First-principles data

1. Rh in Fm-3m, cubic, magnesium replacing rhodium at the pure edge (1/2)⟨110⟩ dislocation, Burgers vector 1/2⟨110⟩, line along ⟨112⟩, glide plane (111), one defect per 9.3 Å of line: DFT (PBEsol) (remark: the same calculation in r2SCAN missed its lab check in other metals) defect–dislocation binding energy, positive for attraction 0.53 eV
2. H at an interstitial site in amorphous In-Ga-Zn oxide (In:Ga:Zn = 3:2:1 at. ratio): HSE06 (relaxed in HSE06) (remark: a learned potential made the glass; not checked against measurements; leaves out levels buried in the valence band; some of its traps are shallow in r2SCAN, and may ionise in a larger cell) standard deviation over sites of the filled Kohn-Sham defect level (charge -1, as a hydroxyl beside two trapped electrons) 0.28 eV
3. hydroxylated β-Ga2O3(010), with 5.8 terminal OH and 5.8 bridging OH per nm², etch step HBr(g) → Br (on 1 Ga) + H (on 1 OH) (HBr splitting its H-Br bond, starting over Ga and O), 1.37 nm² cell: r2SCAN+rVV10 zero-point energy term in the adsorption energy of the pre-reaction complex 0.04 eV, vibrational zero-point correction to the product energy with respect to the infinitely separated reactants 0.18 eV
4. gas-phase ion-pair formation e⁻ + GeEtCl → GeCl⁻ + C2H5⁺ + e⁻: PBE0-D3(BJ)//ωB97X-D3(BJ) (remark: not checked against measurements) thermochemical threshold at 0 K 9.31 eV
5. TiN(111)/o-Hf0.5Zr0.5O2/TiN(111) capacitor with 5.6 excess O atoms/nm², O atom (bonded to 2 Zr at 2.03 to 2.09 Å and 1 Hf at 2.05 Å; 3.8 Å into the orthorhombic Hf0.5Zr0.5O2 from the electrode's outer plane that the polarization points away from) in a stack: r2SCAN ΔSCF (remark: atoms' shifts narrowly missed their lab check; one small model of the interface; the oxide has a head-to-head domain wall; the oxide's binding energies are probably too high) BE(O 1s) from the Fermi level after calibration against a single measured line 531.27 eV
6. RuO4/a-Al2O3 with 7.2 surface OH groups per nm², coverage 0.90 per nm², intact: RPBE-D3//r2SCAN+rVV10 (remark: not checked against measurements; one small patch, and a learned potential made the glass; the surface is metastable, as it has a lower form) adsorption energy, negative when adsorption is favourable -0.76 eV
7. a-In-Zn-O (cation ratio In:Zn = 1:1), random atom, defect-free: HSE06 ΔSCF on r2SCAN geometries (remark: not checked against measurements; a learned potential made the glass) average O 1s binding energy shift of the 4 O atoms coordinated by 4 In, with respect to the O average in the defect-free film -0.13 eV, average O 1s binding energy of the 4 sites bonded to 1 In and 3 Zn minus the average for O in the defect-free film -0.07 eV, Zn 2p XPS binding-energy shift from the element's mean in the defect-free film (8-site average) 0.06 eV, lowest Zn 2p core-level shift among 8 sites, relative to the mean Zn 2p binding energy of the defect-free film -0.32 eV, highest Zn 2p core-level shift among 8 sites, relative to the mean Zn 2p binding energy of the defect-free film 0.33 eV, 1σ spread of the Zn 2p core-level binding-energy shift over 8 sites 0.23 eV
8. wz-AlN with B on 8.33% of all cation sites, added plane by plane to adjacent (0001) layers, stress-free, Al44B4N48 cell, single domain: r2SCAN+rVV10 (remark: not checked against measurements) e33 1.51 C m⁻², e31 -0.53 C m⁻², e15 -0.24 C m⁻², effective e31 of a clamped film -0.95 C m⁻²
9. bare, unpassivated (110) RuAl, surface Ru atom (bonded to H, 6 Al and 4 Ru, and to Si of the adsorbate; 0.1 Å above the adsorbate-free surface's top heavy atom) beside reacted SiH2 (split into SiH (on Ru) and H (on Ru)), coverage 1.00 per nm²: PBEsol ΔSCF on r2SCAN+rVV10 geometries (remark: its lab check passed, but had no case like this; other products may be lower) Ru 3d5/2 binding energy shift relative to the substrate peak 0.33 eV
10. bare W(110), reaction Hf(NMe2)4 → Hf(NMe2)3* + NMe2* (Hf(NMe2)4 = tetrakis(dimethylamido)hafnium) at a full inhibitor layer of 2,2,6,6-tetramethyl-3,5-heptanedione (enol) (bound by Hthd → C11H19O2* + ½ H2; 1.3 per nm²), 1.48 nm² cell: r2SCAN+rVV10 (remark: not checked against measurements) transition-state energy relative to the separated reactants 0.79 eV, Ea from the adsorbed state 1.71 eV, change in transition-state energy on inhibition, inhibited minus uninhibited, most favourable site on each surface 4.37 eV, E(adsorbed products) − E(separated reactants) 0.08 eV
11. NH2OH + SiF2(OH)(OSiH3) reaction yielding SiF2(OH)(ONH2) + SiH3(OH) in water, undissociated molecules at 1 mol/L in pure water, no explicit solvent: DLPNO-CCSD(T)/CBS//B3LYP-D4 plus ωB97M-V/SMD solvation (remark: checked against only a few measurements) reaction Gibbs energy ΔrG at 25 °C 21.5 kJ/mol
12. the gas-phase dissociative electron attachment e⁻ + Sn(allyl)2 → Sn(allyl) + allyl⁻: B2GP-PLYP-D3(BJ)//ωB97X-D3(BJ) (remark: not checked against measurements) thermochemical threshold at 0 K 1.37 eV
13. O atom loss from gas-phase COCl2⁻ to give CCl2⁻: ωB97M-V//ωB97X-D3(BJ) (remark: not checked against measurements) dissociation energy D_0 6.85 eV
14. gas-phase reaction SiH3Br → SiH3 + Br: ωB97M(2)//PBE0-D3(BJ) bond dissociation energy at 298 K (as an enthalpy) 386.4 kJ/mol
15. the gas-phase dissociative electron attachment e⁻ + ZrEtCl2 → ZrCl2 + C2H5⁻: r2SCAN-D4//ωB97X-D3(BJ) (remark: not checked against measurements) thermochemical threshold at 0 K 3.29 eV
16. otherwise H-covered Si(110), band of the Si-H stretch of SiH bonded to Ge and two Si (one mode per cell) at the reacting site after the step SiH2Cl2(g) → SiHCl2* + H* (at two bonded surface atoms (bare Ge and bare Ge)), 1.3 nm² cell: rev-vdW-DF2 (remark: not checked against measurements; the product may have lower forms) infrared band strength per cell for out-of-plane polarisation 3.3 km/mol
17. PtAl in P2_13, cubic: RPBE on rescaled r2SCAN geometries (remark: not checked against measurements) bulk ballistic conductance per unit area along [010] at room temperature 0.232 ×10¹⁵ S/m²
18. HgIn in R-3m, rhombohedral, r2SCAN structure: LAK + Boltzmann transport with a constant relaxation time (remark: the same calculation in r2SCAN missed its lab check on Hall coefficients for a constant mean free path) ordinary RH (B ∥ a, B → 0, 295 K) -0.436 ×10⁻¹⁰ m³/C, ordinary Hall coefficient R0 in the low-field limit (T = 295 K, H ∥ c, negative for electrons) -0.386 ×10⁻¹⁰ m³/C, ordinary ⟨RH⟩ (295 K, B → 0, orientation average) -0.419 ×10⁻¹⁰ m³/C
19. BN in P6_3mc, hexagonal, (0001) I3 (T2) stacking fault: HSE06 on r2SCAN geometries (remark: not checked against measurements) fault energy per unit area -253 mJ/m²
20. a Si dangling bond (backed by one Ge, one O and one Si) with added H near the interface of HfO2/SiO2 on Si0.5Ge0.5(001) strained to Si, 0.4 Å into the Si0.5Ge0.5 from interface 4, the lower (001) face of Si0.5Ge0.5 against SiO2: HSE06 hybrid DFT (remark: one site in one model; a lower structure may be missing; this method missed its lab check) binding energy (positive if bound) relative to interstitial H 6.7 Å into the Si0.5Ge0.5 (Fermi level at mid-gap of Si0.5Ge0.5) 2.77 eV, binding energy (positive if bound) relative to interstitial H 6.7 Å into the Si0.5Ge0.5 (Fermi level at the CBM of Si0.5Ge0.5) 2.17 eV
21. shorted capacitor of polar (Pca21) Hf0.5Zr0.5O2 (001) on W(110) and under Mo(110), 8 cation planes thick, ordered alloy, bcc W and bcc Mo strained to fit the film, abrupt single-domain model, polarization counted from cubic fluorite: PBEsol on r2SCAN+rVV10 geometries (remark: not checked against measurements; sensitive to the k-mesh) shift in the average of the top and bottom electron barriers on switching the polarization from down to up -0.25 eV
22. adsorbate-free Ru (0001) facet, surface Ru atom (bonded to 9 Ru, and to C and Ga of the adsorbate; 0.1 Å above the adsorbate-free surface's top heavy atom; one of 3 alike) beside intact adsorbed GaMe3, coverage 0.99 per nm²: r2SCAN ΔSCF on r2SCAN+rVV10 geometries (remark: its lab check passed, but had no case like this; at best metastable, as a reacted form is lower) Ru 3d5/2 core-electron binding energy (CEBE) from EF on a scale anchored to one measured line 279.71 eV, Ru 3d5/2 binding energy shift relative to the substrate peak -0.29 eV, initial-state contribution to the Ru 3d5/2 core-level shift relative to the substrate peak -0.24 eV, ΔBE_final(Ru 3d5/2) vs. substrate peak -0.05 eV
23. a (111) superlattice of perovskite SrTiO3 and SrSnO3, 3 and 1 cation planes in turn, stress-free, space group C2/m, pseudocubic axes a ≤ b ≤ c: r2SCAN+rVV10 (remark: this method missed its lab check; omits the quantum motion that keeps real SrTiO3 non-polar) soft-mode frequency (E ∥ a) 108 cm⁻¹, polar soft-mode frequency ωSM along b 90 cm⁻¹, frequency of the soft mode polarized along c 90 cm⁻¹, soft-mode fraction of the ionic dielectric constant along a 0.11, proportion of the ionic dielectric response along b arising from the soft phonon 0.46, Δε_soft/ε_ion along c 0.46
24. Si27C18O45H54 model of organosilicate glass (SiCOH) with a methyl-to-silicon ratio of 2:3, one Cl2 molecule, at one cell's lowest site, centred 2.81 Å from the nearest atom of the undisturbed glass, closest contact Cl to O 2.67 Å: r2SCAN+rVV10 (remark: not checked against measurements; the glass is a bond-switching model; for the intact gas, which may also react with the glass) solution energy (relative to the free gas, negative if bound) -0.47 eV, zero-point energy correction to the solution energy 0.02 eV
25. Cu2O(100) with bridging OH at an areal density of 5.6/nm², standing in for copper's native oxide, MoOCl4 adsorbed, 1.43 nm² cell, gas at 10 Pa: transition-state theory on r2SCAN+rVV10 (remark: not checked against measurements; an electron probably moves on adsorption) common logarithm of the fraction of sites occupied by the intact molecule at equilibrium at 250 °C, disregarding reactions 0.0
26. (001)-oriented ferroelectric PbTiO3 film (P4mm) sandwiched between short-circuited cobalt-terminated CoAl(001) electrodes, 17 cation planes thick, ending in PbO, CsCl-type CoAl strained to fit the film, abrupt single-domain model: HSE06 band edges on the r2SCAN+rVV10 line-up (remark: this method missed its lab check; sensitive to spin; carriers spilled into the film in r2SCAN+rVV10, so barriers and fields reflect a pinned band edge, not the interface) electron barrier height for polarization directed away from the interface 1.10 eV, electron barrier height for polarization directed toward the interface 0.30 eV, hole Schottky barrier height with polarization pointing away from the interface 1.82 eV, hole barrier height for polarization directed toward the interface 2.62 eV
27. clean monoclinic WO3(001), ordered monolayer of the alcohol C10H5F17O (R-OH → RO* + H*, R = 1H,1H,2H,2H-perfluorodecyl, H* on a surface anion): optB88-vdW on rev-vdW-DF2 geometries (remark: not checked against measurements; a small difference, which magnifies errors; at one density or more, protons moved, so the layer isn't quite the equation's product) differential reaction energy per molecule from 1.84 to 3.69 molecules/nm² (negative = favorable) -2.5 eV
28. gas-phase reaction Nb(NEtMe)5 + H2O → Nb(NEtMe)4(OH) + HNEtMe: transition-state theory on ωB97M(2)//PBE0-D3(BJ) (remark: not checked against measurements; the reactants first form a complex; the barrier from the reactants' complex may be much higher) lg(k′/s⁻¹) at 200 °C and 100 Pa coreactant partial pressure, pseudo-first-order 1.8, lg(k′/s⁻¹) at 300 °C and 100 Pa coreactant partial pressure, pseudo-first-order 1.8, lg(k′/s⁻¹) at 400 °C and 100 Pa coreactant partial pressure, pseudo-first-order 1.9
29. a-SiO2 slab with 4.1 surface OH per nm², reaction O-H* + Hf(MeCp)2Me2 → O-Hf(MeCp)2Me* + CH4 (Hf(MeCp)2Me2 = dimethylbis(methylcyclopentadienyl)hafnium) at a full inhibitor layer of (dimethylamino)trimethylsilane (bound by SiMe3(NMe2) + H* → SiC3H9* + C2H7N; 2.8 per nm²), 1.45 nm² cell: ωB97M-V//r2SCAN+rVV10 (remark: not checked against measurements; a spectator ligand has slipped on or left its metal; one patch of a glass that a learned potential made; the slab has a lower form) E(adsorbed products) − E(separated reactants) 0.67 eV, ΔE, separated reactants → separated products 0.44 eV
30. the first transition state in the aqueous cleavage of the Si-Si bond of SiH2(SiH3)-SiH3 (a cluster model of silicon) by water (helped by NH3), 3 further explicit waters, etchant at 1 mol/L, associative path; at this point: Si-O forms: B3LYP-D4/C-PCM Si–Si distance to the leaving group 2.348 Å, magnitude of the imaginary vibrational frequency 56 cm⁻¹, forming Si–O bond distance 2.092 Å, angle between the incoming and leaving groups at the reaction center 86 degrees
31. gas-phase dissociative ionization e⁻ + Sn(iPr)(NMe2)2 → Sn(NMe2)2 + iPr⁺ + 2 e⁻: PBE0-D3(BJ)//ωB97X-D3(BJ) (remark: not checked against measurements) thermochemical threshold at 0 K 8.01 eV
32. an antiparallel bilayer of SnS2 midway between AbC AcB and AbC BaC stacking, under a vertical pressure of 1 GPa, sites lettered from the bottom, anions in capitals: DFT-LDA (remark: not checked against measurements) energy (enthalpy) with respect to AbC AcB stacking 33.49 meV per unit cell, vdW gap d_vdW (atomic plane to atomic plane) 2.787 Å